Simulation summary

Calculations on a Zn atom (bonded to 4 O; 3.99 Å from the defect) at an O vacancy holding one H (charge +1; as H on metal; the missing O was bonded to 3 In and 1 Zn; nearest metals In at 2.0 Å, In at 2.4 Å, In at 2.5 Å, Zn at 2.9 Å and In at 3.4 Å) in amorphous In-Ga-Zn oxide (In:Ga:Zn = 5:1:3) with r2SCAN (remark: such values missed their lab check; a learned potential made the glass; the structure isn't a minimum in HSE06; the sign means little, as η is near 1) yield a ⁶⁷Zn C_Q of 21.1 MHz and an asymmetry parameter η of the electric field gradient tensor of 0.98.

With LAK on r2SCAN geometries, we obtain for a Zn atom (bonded to 4 O; 3.62 Å from the defect) at an O vacancy (charge 0; the missing O was bonded to 2 In, 1 Ga and 1 Zn; nearest metals Ga at 1.6 Å, In at 1.8 Å, Zn at 2.3 Å, In at 2.7 Å and In at 3.5 Å) in amorphous In-Ga-Zn-O (In:Ga:Zn = 5:1:6) (remark: such values missed their lab check; a learned potential made the glass) a ⁶⁷Zn C_Q of -20.6 MHz.

Calculations on a Zn atom (bonded to 4 O and 1 H; to 5 O without the defect; 2.07 Å from the defect) at an O vacancy holding one H (charge +1; as H on metal; the missing O was bonded to 1 Ga and 3 Zn; nearest metals Ga at 1.7 Å, Zn at 2.1 Å, Zn at 2.4 Å, Zn at 2.8 Å and Zn at 3.3 Å) in amorphous In-Ga-Zn-O (In:Ga:Zn = 1:3:6) with LAK on r2SCAN geometries (remark: such values missed their lab check; a learned potential made the glass) yield a ⁶⁷Zn C_Q of 29.1 MHz.

With LAK on r2SCAN geometries, we obtain for a Zn atom (bonded to 4 O; 3.69 Å from the defect) at an O vacancy (charge 0; the missing O was bonded to 4 Zn; nearest metals Zn at 1.5 Å, Zn at 1.5 Å, Zn at 1.8 Å, Ga at 2.9 Å and Zn at 3.0 Å) in amorphous Ga-Zn oxide (Ga:Zn = 1:2) (remark: such values missed their lab check; a learned potential made the glass; the sign means little, as η is near 1) a ⁶⁷Zn C_Q of 22.8 MHz.

With HSE06 on r2SCAN geometries, we obtain for a Zn atom (bonded to 4 O; to 5 O without the defect; 3.51 Å from the defect) at an O vacancy (charge +2; the missing O was bonded to 1 In, 1 Ga and 1 Zn; nearest metals In at 2.3 Å, Zn at 2.5 Å, Ga at 2.7 Å, In at 3.4 Å and In at 3.5 Å) in amorphous In-Ga-Zn oxide (In:Ga:Zn = 1:1:4) (remark: such values missed their lab check; a learned potential made the glass) a ⁶⁷Zn C_Q of 9.8 MHz.

With LAK on r2SCAN geometries, we obtain for a Zn atom (bonded to 4 O; 3.40 Å from the defect) at an O vacancy holding one H (charge +1; as H on metal; the missing O was bonded to 2 In, 1 Ga and 1 Zn; nearest metals Ga at 2.0 Å, In at 2.0 Å, In at 2.5 Å, Zn at 2.8 Å and Zn at 3.5 Å) in low-density non-crystalline InGaZnO4 (mass density 4.75 g/cm³) (remark: such values missed their lab check; a learned potential made the glass) a ⁶⁷Zn C_Q of 23.6 MHz.

Calculations on a Zn atom (bonded to 4 O; to 3 O without the defect; 3.50 Å from the defect) at an O vacancy (charge +2; the missing O was bonded to 2 Ga and 1 Zn; nearest metals Ga at 1.9 Å, Ga at 2.0 Å, Zn at 2.2 Å, Zn at 3.1 Å and Ga at 3.2 Å) in a-GaZnO (Ga:Zn = 1:1) with HSE06 on r2SCAN geometries (remark: such values missed their lab check; a learned potential made the glass; the sign means little, as η is near 1) yield a ⁶⁷Zn C_Q of -33.3 MHz.

With LAK on r2SCAN geometries, we obtain for a Zn atom (bonded to 4 O; 2.04 Å from the defect) at an O vacancy (charge +2; the missing O was bonded to 4 Zn; nearest metals Zn at 1.9 Å, Zn at 2.0 Å, Zn at 2.1 Å, Zn at 2.5 Å and Zn at 2.9 Å) in amorphous In-Zn oxide (In:Zn = 1:5) (remark: such values missed their lab check; a learned potential made the glass) a ⁶⁷Zn C_Q of 50.4 MHz.